Calculations on WRu6Al5 (Cmmm) with r2SCAN yield a mean Bader charge (W) of 0.91 e, a mean Bader charge (Ru) of -1.86 e and a mean Bader charge (Al) of 2.05 e.
Calculations on BiSrO3 (R-3c) with r2SCAN yield a mean Bader charge (Sr) of 1.64 e, a mean Bader charge (Bi) of 2.22 e and a mean Bader charge (O) of -1.29 e.
Calculations on TiCrGe (Pnma) with r2SCAN yield a mean Bader charge (Ti) of 1.27 e, a mean Bader charge (Cr) of 0.31 e and a mean Bader charge (Ge) of -1.59 e.
Calculations on Ni5Co2 (C2/c) with r2SCAN yield a mean Bader charge (Co) of 0.18 e and a mean Bader charge (Ni) of -0.07 e.
With r2SCAN, we obtain for ordered Pd3Te0.5Se0.5 (Amm2) a mean Bader charge (Pd) of -0.04 e, a mean Bader charge (Te) of 0.37 e and a mean Bader charge (Se) of -0.13 e.
Calculations on AlLa2Si (Pmc21) with r2SCAN yield a mean Bader charge (La) of 1.20 e, a mean Bader charge (Al) of -0.25 e and a mean Bader charge (Si) of -2.16 e.
Calculations on Zr2Se2S (C2/m) with r2SCAN yield a mean Bader charge (Zr) of 1.85 e, a mean Bader charge (Se) of -1.20 e and a mean Bader charge (S) of -1.31 e.
With r2SCAN, we obtain for AuRh2Y4 (R-3m) a mean Bader charge (Y) of 1.56 e, a mean Bader charge (Rh) of -2.26 e and a mean Bader charge (Au) of -1.72 e.
With r2SCAN, we obtain for Ga5PtV6 (Immm) a mean Bader charge (V) of 0.73 e, a mean Bader charge (Pt) of -1.72 e and a mean Bader charge (Ga) of -0.53 e.
With r2SCAN, we obtain for Ga2RhCa (Cmcm) a mean Bader charge (Ca) of 1.38 e, a mean Bader charge (Rh) of -1.25 e and a mean Bader charge (Ga) of -0.07 e.
With r2SCAN, we obtain for Ti4SnO10 (P-1) a mean Bader charge (Ti) of 2.38 e, a mean Bader charge (Sn) of 2.63 e and a mean Bader charge (O) of -1.22 e.
With r²SCAN+U, we obtain for Sr2NiB2O6 (C2/m) a mean Bader charge (Sr) of 1.64 e, a mean Bader charge (Ni) of 1.39 e, a mean Bader charge (B) of 2.39 e and a mean Bader charge (O) of -1.57 e.
With r2SCAN, we obtain for AlZnAg2 (Imm2) a mean Bader charge (Ag) of -0.57 e, a mean Bader charge (Zn) of 0.05 e and a mean Bader charge (Al) of 1.10 e.
Calculations on HgGdCsSe3 (Cmcm) with r²SCAN+rVV10 yield a mean Bader charge (Cs) of 0.81 e, a mean Bader charge (Gd) of 1.87 e, a mean Bader charge (Hg) of 0.23 e and a mean Bader charge (Se) of -0.97 e.
Calculations on Sc2Te3 (scandium(III) telluride) (Fddd) with r²SCAN+rVV10 yield a mean Bader charge (Sc) of 1.69 e and a mean Bader charge (Te) of -1.13 e.
With r2SCAN, we obtain for AlCaB14 (Imma) a mean Bader charge (Ca) of 1.39 e, a mean Bader charge (Al) of 2.39 e and a mean Bader charge (B) of -0.27 e.
With r2SCAN, we obtain for ordered CaIn0.5Ga0.5 (P4/mmm) a mean Bader charge (Ca) of 1.31 e, a mean Bader charge (In) of -1.32 e and a mean Bader charge (Ga) of -1.29 e.
Calculations on Zr2CuAu (Pmma) with r2SCAN yield a mean Bader charge (Cu) of -0.59 e and a mean Bader charge (Au) of -1.22 e.
With r2SCAN, we obtain for Sr3Ca3Zn4 (Amm2) a mean Bader charge (Sr) of 1.22 e, a mean Bader charge (Ca) of 0.89 e and a mean Bader charge (Zn) of -1.58 e.
Calculations on InPd6Sr2 (C2/m) with r2SCAN yield a mean Bader charge (Sr) of 1.37 e, a mean Bader charge (Pd) of -0.52 e and a mean Bader charge (In) of 0.40 e.
Calculations on K2PbO3 (potassium plumbate) (P63/mcm) with r2SCAN yield a mean Bader charge (K) of 0.82 e, a mean Bader charge (Pb) of 1.99 e and a mean Bader charge (O) of -1.21 e.
Calculations on PdNi5Se12 (C2/m) with r²SCAN+rVV10 yield a mean Bader charge (Ni) of 0.49 e, a mean Bader charge (Pd) of 0.28 e and a mean Bader charge (Se) of -0.23 e.
With r2SCAN, we obtain for Al2AgNi3Hf2 (P3m1) a mean Bader charge (Hf) of 1.67 e, a mean Bader charge (Ni) of -1.69 e, a mean Bader charge (Ag) of -1.30 e and a mean Bader charge (Al) of 1.52 e.
Calculations on VNdO3 (P-1) with r²SCAN+U yield a mean Bader charge (Nd) of 2.20 e, a mean Bader charge (V) of 1.92 e and a mean Bader charge (O) of -1.37 e.
With r²SCAN+rVV10, we obtain for NaYSe2 (R-3m) a mean Bader charge (Na) of 0.86 e, a mean Bader charge (Y) of 1.97 e and a mean Bader charge (Se) of -1.41 e.
With r2SCAN, we obtain for monoclinic europia a mean Bader charge (Eu) of 2.03 e and a mean Bader charge (O) of -1.35 e.
With r2SCAN, we obtain for LiInMo2O8 (P21/c) a mean Bader charge (Li) of 0.92 e, a mean Bader charge (In) of 2.09 e, a mean Bader charge (Mo) of 2.75 e and a mean Bader charge (O) of -1.06 e.
Calculations on Ba2CoO4 (Pnma) with r²SCAN+U yield a mean Bader charge (Ba) of 1.60 e, a mean Bader charge (Co) of 1.65 e and a mean Bader charge (O) of -1.21 e.
Calculations on AgMoBrCl6 (P1) with r²SCAN+rVV10 yield a mean Bader charge (Ag) of 0.64 e, a mean Bader charge (Mo) of 2.13 e, a mean Bader charge (Br) of -0.28 e and a mean Bader charge (Cl) of -0.42 e.
Calculations on ErCsP4O12 (P21/c) with r2SCAN yield a mean Bader charge (Cs) of 0.91 e, a mean Bader charge (Er) of 2.38 e, a mean Bader charge (P) of 3.87 e and a mean Bader charge (O) of -1.56 e.
Calculations on SnAgPt2 (P4/mmm) with r2SCAN yield a mean Bader charge (Pt) of -0.57 e, a mean Bader charge (Ag) of 0.16 e and a mean Bader charge (Sn) of 0.98 e.
With r2SCAN, we obtain for Zn2MgSc2 (P4/mbm) a mean Bader charge (Sc) of 1.43 e, a mean Bader charge (Mg) of 1.18 e and a mean Bader charge (Zn) of -2.02 e.